As2AlB3N6 (P3m1)
functional: rev-vdW-DF2
D(E) averaged from about 0.4 eV below to about 0.4 eV above EF: 0.190 states/eV per atom

orthorhombic MgO₅Sb₂ (Cmcm, No. 63)
functional: PW91
D(E) averaged from about 0.4 eV below to about 0.4 eV above EF: 0.240 states/eV per atom

tetragonal Co₂IrPdSi₈ (P4/mmm, No. 123)
functional: DFT (LDA)
D(E) averaged from about 0.4 eV below to about 0.4 eV above EF: 0.283 states/eV per atom

orthorhombic Cu₃InO₇Sr₂ (Pmmm, No. 47)
functional: PBEsol+D3(BJ)+U
D(E) averaged from about 0.4 eV below to about 0.4 eV above EF: 0.264 states/eV per atom

monoclinic indium metal (In) (C2/m, No. 12)
functional: DFT-PBE
D(E) averaged from about 0.4 eV below to about 0.4 eV above EF: 0.497 states/eV per atom
highest Γ-point phonon frequency of the simulation cell: 110.6 cm^-1

monoclinic NbO₈Ti₃ (P2/m, No. 10), -1% biaxial strain parallel to (010)
functional: GFN1-xTB (tight binding)
D(E) averaged from about 0.4 eV below to about 0.4 eV above EF: 0.338 states/eV per atom
strain energy per atom: 1.610 meV atom⁻¹
⟨σ∥⟩ (tension positive): -2.402 GPa

monoclinic Ge₃Ni₅ (C2/c, No. 15), (100) biaxial strain, ε∥ = -3%, ε⊥ = 0
functional: DFT-PBEsol
D(E) averaged from about 0.4 eV below to about 0.4 eV above EF: 0.497 states/eV per atom
strain energy per atom: 31.62 meV atom⁻¹
⟨σ∥⟩ (tension positive): -14.77 GPa

orthorhombic Cu₂Ga₂HfO₈Sn (Imm2, No. 44)
functional: DFT (LDA)
D(E) averaged from about 0.4 eV below to about 0.4 eV above EF: 0.355 states/eV per atom
spin polarization near EF: -21.82 %
largest local spin magnetic moment μ_spin: 0.139 μB

trigonal C₃HfNbTa (P3̄m1, No. 164), 33% unlike-species pairs, P3̄m1 ordering
functional: DFT-PBE
D(E) averaged from about 0.4 eV below to about 0.4 eV above EF: 0.307 states/eV per atom
total-energy difference E − E(ordered P3m1): 3.485 meV atom⁻¹

hexagonal S₄Se₄TiV₃ (P6̄m2, No. 187)
functional: PBE+D3(BJ)
D(E) averaged from about 0.4 eV below to about 0.4 eV above EF: 0.460 states/eV per atom
spin polarization near EF: -4.11 %
largest local spin magnetic moment μ_spin: 0.823 μB

monoclinic Ge₅Sn₃ (Pm, No. 6)
functional: DFT-r2SCAN
D(E) averaged from about 0.4 eV below to about 0.4 eV above EF: 0.054 states/eV per atom

monoclinic NbS₃SeW (C2/m, No. 12), +0.75% biaxial strain parallel to (100)
functional: PBE+D3(BJ)
remark: doubtful
D(E) averaged from about 0.4 eV below to about 0.4 eV above EF: 0.460 states/eV per atom

orthorhombic GeSiSn (Pmm2, No. 25), under uniaxial strain of +0.75% in the [001] direction
functional: SCAN
D(E) averaged from about 0.4 eV below to about 0.4 eV above EF: 0.084 states/eV per atom
strain energy per atom: 0.389 meV atom⁻¹
applied uniaxial stress (σ > 0 for tension): 0.589 GPa

TaNbC2 (P-6), +0.8% biaxial strain in the (0001) plane
functional: DFT-r2SCAN
D(E) averaged from about 0.4 eV below to about 0.4 eV above EF: 0.476 states/eV per atom
strain energy per atom: 1.750 meV atom⁻¹
⟨σ∥⟩ (tension positive): 2.709 GPa

orthorhombic CTaTi (Imma, No. 74), +2.25% biaxial strain parallel to (001)
functional: DFT-PBE
remark: doubtful: the average over energy may be far from the value at the Fermi level itself, and can even change the other way
D(E) averaged from about 0.4 eV below to about 0.4 eV above EF: 0.604 states/eV per atom

orthorhombic HfNb₂O₈Zr (Pmm2, No. 25), +0.5% biaxial strain parallel to (001)
functional: DFT-PBEsol
remark: doubtful: the average over energy may be far from the value at the Fermi level itself, and can even change the other way
D(E) averaged from about 0.4 eV below to about 0.4 eV above EF: 0.486 states/eV per atom

orthorhombic Mo₃S₈Ta (Pmm2, No. 25), -2.4% strain along the [001] axis, no transverse cell relaxation
functional: r²SCAN+D3(BJ)
D(E) averaged from about 0.4 eV below to about 0.4 eV above EF: 0.217 states/eV per atom
strain energy per atom: 8.048 meV atom⁻¹
applied uniaxial stress (σ > 0 for tension): -5.805 GPa

tetragonal C₂NbV (P4/mmm, No. 123)
functional: DFT (LDA)
D(E) averaged from about 0.4 eV below to about 0.4 eV above EF: 0.524 states/eV per atom

WSbO5 (Pnma)
functional: DFT-PBE
D(E) averaged from about 0.4 eV below to about 0.4 eV above EF: 0.239 states/eV per atom

monoclinic NbTaW₂ (C2/m, No. 12), 67% unlike-species pairs, C2/m ordering
functional: DFT-r2SCAN
D(E) averaged from about 0.4 eV below to about 0.4 eV above EF: 0.655 states/eV per atom

trigonal GaGe₂SbTe₅ (P3m1, No. 156), 20% unlike-species pairs, P3m1 ordering
functional: DFT (LDA)
D(E) averaged from about 0.4 eV below to about 0.4 eV above EF: 0.330 states/eV per atom

TlTi5S8 (C2/m)
functional: GFN1-xTB (tight binding)
D(E) averaged from about 0.4 eV below to about 0.4 eV above EF: 2.199 states/eV per atom

orthorhombic AgFe₅Ni₄Pt₂ (Pmm2, No. 25), [010], [001] shear strain component = +0.75%
functional: vdW-DF2
D(E) averaged from about 0.4 eV below to about 0.4 eV above EF: 0.775 states/eV per atom
spin polarization near EF: -54.10 %
largest local spin magnetic moment μ_spin: 2.849 μB

monoclinic RuS₄Ta (P2₁/c, No. 14), external pressure of 5 GPa
functional: WC
D(E) averaged from about 0.4 eV below to about 0.4 eV above EF: 0.481 states/eV per atom